Simulation summary

formula	space group	case	theory	remark	result
hexagonal Ta5N6	P6_3/mcm, no. 193	Cu_{Ta}, most stable of the symmetry-inequivalent sites	RPBE on r2SCAN geometries	not checked against measurements	solution energy of Cu relative to bulk Cu and bulk Ta 1.73 eV
the transition state of the gas-phase oxidative addition Ru(chd)(CO)2 + HCl → RuH(chd)Cl(CO)2	-	singlet path, step 1 of 2; chd: 1,3-cyclohexadiene	ωB97X-D3(BJ)	-	Cl–H distance (bond broken in the reaction) 1.30 angstrom; bond order (Mayer) of the Cl–H bond broken on going from reactants to products 0.87; Ru–Cl distance (bond formed in the reaction) 2.59 angstrom; Ru-Cl MBO (bond formed on reaction) 0.35; Ru–H distance (bond formed in the reaction) 2.32 angstrom; Ru-H MBO (bond formed on reaction) 0.05
Fe_S point defect in suspended monolayer 2H-MoS2	-	-	r2SCAN+rVV10	not checked against measurements	E_f(q = 0) relative to bcc Fe and α-S 4.09 eV
monoclinic NbSe3	P2_1/m, no. 11	r²SCAN geometry, b < a < c setting	r2SCAN with spin–orbit coupling + Boltzmann transport with a constant mean free path	the same calculation in r2SCAN missed its lab check; without dispersion, so weakly bound layers or chains may lie too far apart; so anisotropic that a polycrystal's value can lie far from the mean; numerically unsure, as it hardly conducts in one direction	Hall carrier concentration n_H at 295 K (from the magnitude of the mean R_H) 0.0956 ×10²² cm⁻³
Σ43 (761)[-111] symmetric tilt grain boundary in fcc Ir	-	-	r²SCAN	this method missed its lab check	GB energy 1.701 J/m²; interface excess volume per area 0.29 angstrom
*SiI2CH3 → *SiICH3 + *I over Cu(111)	-	-	harmonic transition-state theory on r2SCAN+rVV10//rev-vdW-DF2	the same calculation in rev-vdW-DF2 missed its lab check on barriers; the saddle is mainly another motion than the bond's breaking; further bonds break past the saddle	log₁₀ of the forward rate constant k_f (s⁻¹) at 200 °C 7.1; log₁₀ of the forward rate constant k_f (s⁻¹) at 300 °C 8.3; log₁₀ of the forward rate constant k_f (s⁻¹) at 400 °C 9.3; log10 of the site-normalized backward rate constant in s⁻¹ at unit coverages, 300 °C 13.1
silicon as an impurity at the Σ = 11 (113) symmetrical tilt boundary about [1-10] in b.c.c. molybdenum	-	occupying Mo lattice sites, 1.01 solutes per nm²	r2SCAN + Landauer transport	this method missed its lab check on pure metals' clean boundaries; may not be converged	increase in resistance-area product over the clean boundary 0.022 fΩ m²; Sharvin-corrected specific resistance 0.879 fΩ m²; average reflection probability R 51.7 %; area-normalised Landauer conductance, G/A 0.5884 ×10¹⁵ S/m²
gaseous BiI2	-	name: bismuth diiodide	r2SCAN-D4//ωB97X-D3(BJ)	not checked against measurements; probably a little low, as the bonds to iodine come out too short	EA_vert 1.97 eV; VDE of the anion 3.29 eV